{"formula": "FeNb2Se6", "sg": "C2/m", "xc": "r²SCAN+rVV10", "remark": "metallic, and in good metals electrons carry most of the heat", "bulk-to-shear modulus ratio": 2.16, "speed of longitudinal sound waves [km/s]": 3.28, "shear-wave speed cs [km/s]": 1.75, "average elastic wave velocity vm [km/s]": 1.96, "characteristic Debye temperature Θ [K]": 208, "amorphous limit of the lattice thermal conductivity [W/mK]": 0.48}
{"formula": "SrCr(AsO4)2", "sg": "C2/m", "xc": "r²SCAN+U", "bulk-to-shear modulus ratio": 1.47, "speed of longitudinal sound waves [km/s]": 5.52, "shear-wave speed cs [km/s]": 3.30, "average elastic wave velocity vm [km/s]": 3.65, "characteristic Debye temperature Θ [K]": 459, "amorphous limit of the lattice thermal conductivity [W/mK]": 1.2}
{"formula": "BaPtAl₉", "sg": "P6₃/mmc", "xc": "r2SCAN", "remark": "metallic, and in good metals electrons carry most of the heat", "bulk-to-shear modulus ratio": 1.82, "speed of longitudinal sound waves [km/s]": 5.45, "shear-wave speed cs [km/s]": 3.07, "average elastic wave velocity vm [km/s]": 3.42, "characteristic Debye temperature Θ [K]": 380, "amorphous limit of the lattice thermal conductivity [W/mK]": 0.90}
{"formula": "Ni₂InSe₂S", "sg": "Cc", "xc": "r2SCAN", "bulk-to-shear modulus ratio": 2.59, "speed of longitudinal sound waves [km/s]": 4.14, "shear-wave speed cs [km/s]": 2.09, "average elastic wave velocity vm [km/s]": 2.34, "characteristic Debye temperature Θ [K]": 252, "amorphous limit of the lattice thermal conductivity [W/mK]": 0.60}
{"formula": "Ta₃V(PO₄)₆", "sg": "P1", "xc": "r²SCAN+U", "bulk-to-shear modulus ratio": 1.63, "speed of longitudinal sound waves [km/s]": 5.72, "shear-wave speed cs [km/s]": 3.32, "average elastic wave velocity vm [km/s]": 3.68, "characteristic Debye temperature Θ [K]": 454, "amorphous limit of the lattice thermal conductivity [W/mK]": 1.2}
{"formula": "ordered NiGe₀.₇₅Si₀.₂₅", "sg": "Pm", "xc": "r2SCAN", "remark": "metallic, and in good metals electrons carry most of the heat", "bulk-to-shear modulus ratio": 2.10, "speed of longitudinal sound waves [km/s]": 5.75, "shear-wave speed cs [km/s]": 3.11, "average elastic wave velocity vm [km/s]": 3.47, "characteristic Debye temperature Θ [K]": 440, "amorphous limit of the lattice thermal conductivity [W/mK]": 1.2}
{"formula": "LiBi₃O₄Br₂", "sg": "Amm2", "xc": "r2SCAN", "bulk-to-shear modulus ratio": 1.91, "speed of longitudinal sound waves [km/s]": 3.30, "shear-wave speed cs [km/s]": 1.84, "average elastic wave velocity vm [km/s]": 2.04, "characteristic Debye temperature Θ [K]": 227, "amorphous limit of the lattice thermal conductivity [W/mK]": 0.54}
{"formula": "Na₂NiCrF₇", "sg": "Imma", "xc": "r²SCAN+U", "bulk-to-shear modulus ratio": 1.81, "speed of longitudinal sound waves [km/s]": 5.75, "shear-wave speed cs [km/s]": 3.24, "average elastic wave velocity vm [km/s]": 3.61, "characteristic Debye temperature Θ [K]": 465, "amorphous limit of the lattice thermal conductivity [W/mK]": 1.3}
{"formula": "Sr2AlSn3", "sg": "Cm", "xc": "r2SCAN", "remark": "metallic, and in good metals electrons carry most of the heat", "bulk-to-shear modulus ratio": 2.15, "speed of longitudinal sound waves [km/s]": 3.47, "shear-wave speed cs [km/s]": 1.86, "average elastic wave velocity vm [km/s]": 2.08, "characteristic Debye temperature Θ [K]": 200, "amorphous limit of the lattice thermal conductivity [W/mK]": 0.42}
{"formula": "CaRu₄Si₂", "sg": "Cmmm", "xc": "r2SCAN", "remark": "metallic, and in good metals electrons carry most of the heat", "bulk-to-shear modulus ratio": 1.47, "speed of longitudinal sound waves [km/s]": 6.69, "shear-wave speed cs [km/s]": 4.00, "average elastic wave velocity vm [km/s]": 4.42, "characteristic Debye temperature Θ [K]": 527, "amorphous limit of the lattice thermal conductivity [W/mK]": 1.3}
{"formula": "Hg₂PCl₂", "sg": "C2/m", "xc": "r²SCAN+rVV10", "bulk-to-shear modulus ratio": 3.37, "speed of longitudinal sound waves [km/s]": 3.38, "shear-wave speed cs [km/s]": 1.56, "average elastic wave velocity vm [km/s]": 1.76, "characteristic Debye temperature Θ [K]": 183, "amorphous limit of the lattice thermal conductivity [W/mK]": 0.44}
{"formula": "V₆CS₂", "sg": "C2/m", "xc": "r2SCAN", "remark": "metallic, and in good metals electrons carry most of the heat", "bulk-to-shear modulus ratio": 1.85, "speed of longitudinal sound waves [km/s]": 7.83, "shear-wave speed cs [km/s]": 4.38, "average elastic wave velocity vm [km/s]": 4.88, "characteristic Debye temperature Θ [K]": 638, "amorphous limit of the lattice thermal conductivity [W/mK]": 1.8}
{"formula": "G-phase Cr₆Ni₁₆Si₇", "xc": "r2SCAN", "remark": "metallic, and in good metals electrons carry most of the heat", "bulk-to-shear modulus ratio": 1.87, "speed of longitudinal sound waves [km/s]": 6.69, "shear-wave speed cs [km/s]": 3.74, "average elastic wave velocity vm [km/s]": 4.16, "characteristic Debye temperature Θ [K]": 547, "amorphous limit of the lattice thermal conductivity [W/mK]": 1.5}
{"formula": "SrPd₆Ga₄", "sg": "P6̄m2", "xc": "r2SCAN", "remark": "metallic, and in good metals electrons carry most of the heat", "bulk-to-shear modulus ratio": 2.77, "speed of longitudinal sound waves [km/s]": 4.59, "shear-wave speed cs [km/s]": 2.26, "average elastic wave velocity vm [km/s]": 2.54, "characteristic Debye temperature Θ [K]": 296, "amorphous limit of the lattice thermal conductivity [W/mK]": 0.78}
{"formula": "Ba₃Tm₄O₉", "sg": "R32", "xc": "r2SCAN", "bulk-to-shear modulus ratio": 2.03, "speed of longitudinal sound waves [km/s]": 5.00, "shear-wave speed cs [km/s]": 2.72, "average elastic wave velocity vm [km/s]": 3.04, "characteristic Debye temperature Θ [K]": 357, "amorphous limit of the lattice thermal conductivity [W/mK]": 0.90}
{"formula": "BaLaCl5", "sg": "C2/c", "xc": "r²SCAN+rVV10", "bulk-to-shear modulus ratio": 2.60, "speed of longitudinal sound waves [km/s]": 3.96, "shear-wave speed cs [km/s]": 2.00, "average elastic wave velocity vm [km/s]": 2.24, "characteristic Debye temperature Θ [K]": 222, "amorphous limit of the lattice thermal conductivity [W/mK]": 0.49}
{"formula": "TiPd₆Te", "sg": "P4/mmm", "xc": "r2SCAN", "remark": "metallic, and in good metals electrons carry most of the heat", "bulk-to-shear modulus ratio": 3.43, "speed of longitudinal sound waves [km/s]": 4.51, "shear-wave speed cs [km/s]": 2.07, "average elastic wave velocity vm [km/s]": 2.33, "characteristic Debye temperature Θ [K]": 276, "amorphous limit of the lattice thermal conductivity [W/mK]": 0.76}
{"formula": "LaRhIrGa₂", "sg": "P4/nmm", "xc": "r2SCAN", "remark": "metallic, and in good metals electrons carry most of the heat", "bulk-to-shear modulus ratio": 3.99, "speed of longitudinal sound waves [km/s]": 4.25, "shear-wave speed cs [km/s]": 1.84, "average elastic wave velocity vm [km/s]": 2.08, "characteristic Debye temperature Θ [K]": 232, "amorphous limit of the lattice thermal conductivity [W/mK]": 0.62}
{"formula": "Ho₂BiO₂", "sg": "I4/mmm", "xc": "r2SCAN", "remark": "metallic, and in good metals electrons carry most of the heat", "bulk-to-shear modulus ratio": 2.10, "speed of longitudinal sound waves [km/s]": 3.68, "shear-wave speed cs [km/s]": 1.99, "average elastic wave velocity vm [km/s]": 2.22, "characteristic Debye temperature Θ [K]": 244, "amorphous limit of the lattice thermal conductivity [W/mK]": 0.58}
{"formula": "Mn₂NiPd₆", "sg": "Fmmm", "xc": "r2SCAN", "remark": "metallic, and in good metals electrons carry most of the heat", "bulk-to-shear modulus ratio": 2.78, "speed of longitudinal sound waves [km/s]": 4.77, "shear-wave speed cs [km/s]": 2.35, "average elastic wave velocity vm [km/s]": 2.64, "characteristic Debye temperature Θ [K]": 324, "amorphous limit of the lattice thermal conductivity [W/mK]": 0.89}
{"formula": "K₂Zn(H₂P₂O₇)₂·2H₂O", "sg": "P1̄", "xc": "r2SCAN", "bulk-to-shear modulus ratio": 1.87, "speed of longitudinal sound waves [km/s]": 4.19, "shear-wave speed cs [km/s]": 2.34, "average elastic wave velocity vm [km/s]": 2.61, "characteristic Debye temperature Θ [K]": 344, "amorphous limit of the lattice thermal conductivity [W/mK]": 0.97}
{"formula": "V₂CrCo₃Ga₂", "sg": "Pn3̄m", "xc": "r2SCAN", "remark": "metallic, and in good metals electrons carry most of the heat", "bulk-to-shear modulus ratio": 1.77, "speed of longitudinal sound waves [km/s]": 6.43, "shear-wave speed cs [km/s]": 3.65, "average elastic wave velocity vm [km/s]": 4.06, "characteristic Debye temperature Θ [K]": 529, "amorphous limit of the lattice thermal conductivity [W/mK]": 1.5}
{"formula": "YNiGa", "sg": "P6₃/mmc", "xc": "r2SCAN", "remark": "metallic, and in good metals electrons carry most of the heat", "bulk-to-shear modulus ratio": 3.03, "speed of longitudinal sound waves [km/s]": 4.56, "shear-wave speed cs [km/s]": 2.18, "average elastic wave velocity vm [km/s]": 2.46, "characteristic Debye temperature Θ [K]": 277, "amorphous limit of the lattice thermal conductivity [W/mK]": 0.71}
{"formula": "ScAsO3", "sg": "R3m", "xc": "r2SCAN", "bulk-to-shear modulus ratio": 2.86, "speed of longitudinal sound waves [km/s]": 5.97, "shear-wave speed cs [km/s]": 2.92, "average elastic wave velocity vm [km/s]": 3.27, "characteristic Debye temperature Θ [K]": 399, "amorphous limit of the lattice thermal conductivity [W/mK]": 1.1}